compound, space group, method, result
MnNiRhZn, "F4̄3m, No. 216", r2SCAN meta-GGA, mean Bader basin volume (Mn) 10.5 Å³; mean Bader basin volume (Ni) 12.6 Å³; mean Bader basin volume (Rh) 17.1 Å³; mean Bader basin volume (Zn) 11.1 Å³
CsNa₂NpO₅, "Immm, No. 71", r2SCAN meta-GGA, mean Bader basin volume (Cs) 33.1 Å³; mean Bader basin volume (Na) 9.0 Å³; mean Bader basin volume (Np) 13.1 Å³; mean Bader basin volume (O) 16.6 Å³
C₁₀H₆F₃N, "P2₁2₁2₁, No. 19", r2SCAN+rVV10, mean Bader basin volume (C) 9.6 Å³; mean Bader basin volume (H) 6.2 Å³; mean Bader basin volume (N) 16.7 Å³; mean Bader basin volume (F) 15.0 Å³
Sc₅Pt₂Au, "Pbam, No. 55", r2SCAN meta-GGA, mean Bader basin volume (Sc) 11.8 Å³; mean Bader basin volume (Pt) 33.8 Å³; mean Bader basin volume (Au) 34.7 Å³
Ni₃RhB₂, "C2/m, No. 12", r2SCAN meta-GGA, mean Bader basin volume (Ni) 10.3 Å³; mean Bader basin volume (Rh) 15.3 Å³; mean Bader basin volume (B) 7.0 Å³
Y₆PdTe₅, "C2/m, No. 12", r2SCAN+rVV10, mean Bader basin volume (Pd) 37.5 Å³; mean Bader basin volume (Y) 17.0 Å³; mean Bader basin volume (Te) 40.9 Å³
Sn₃TeS₈, "R3̄m, No. 166", r2SCAN+rVV10, mean Bader basin volume (Sn) 14.5 Å³; mean Bader basin volume (Te) 19.1 Å³; mean Bader basin volume (S) 27.7 Å³
Sr₃ZnIn₂, "Cmmm, No. 65", r2SCAN meta-GGA, mean Bader basin volume (Sr) 22.0 Å³; mean Bader basin volume (Zn) 38.2 Å³; mean Bader basin volume (In) 44.3 Å³
C4H16Cl2N8NiS4, I4, r2SCAN+rVV10, mean Bader basin volume (Ni) 10.6 Å³; mean Bader basin volume (C) 6.9 Å³; mean Bader basin volume (N) 17.0 Å³; mean Bader basin volume (H) 3.2 Å³; mean Bader basin volume (S) 26.6 Å³; mean Bader basin volume (Cl) 28.8 Å³
WTcIr2, Cmcm, r2SCAN meta-GGA, mean Bader basin volume (W) 12.6 Å³; mean Bader basin volume (Tc) 13.0 Å³; mean Bader basin volume (Ir) 16.1 Å³
CrNb₂Se₂S₄, "Pm, No. 6", r2SCAN+rVV10, mean Bader basin volume (Cr) 10.2 Å³; mean Bader basin volume (Nb) 12.6 Å³; mean Bader basin volume (Se) 25.3 Å³; mean Bader basin volume (S) 23.5 Å³
Sr₂Ag₄SbAs₃, "P4̄m2, No. 115", r2SCAN meta-GGA, mean Bader basin volume (Sr) 20.0 Å³; mean Bader basin volume (Ag) 21.4 Å³; mean Bader basin volume (Sb) 28.1 Å³; mean Bader basin volume (As) 26.1 Å³
IrPdB, Fdd2, r2SCAN meta-GGA, mean Bader basin volume (Ir) 15.9 Å³; mean Bader basin volume (Pd) 15.0 Å³; mean Bader basin volume (B) 6.2 Å³
Ta3Ru, Immm, r2SCAN meta-GGA, mean Bader basin volume (Ta) 15.9 Å³; mean Bader basin volume (Ru) 19.5 Å³
La₃Sb₅O₁₂, "I4̄3m, No. 217", r2SCAN meta-GGA, mean Bader basin volume (La) 18.4 Å³; mean Bader basin volume (Sb) 23.3 Å³; mean Bader basin volume (O) 14.9 Å³
TaNbFe2, P4/mmm, r2SCAN meta-GGA, mean Bader basin volume (Ta) 14.8 Å³; mean Bader basin volume (Nb) 14.5 Å³; mean Bader basin volume (Fe) 14.3 Å³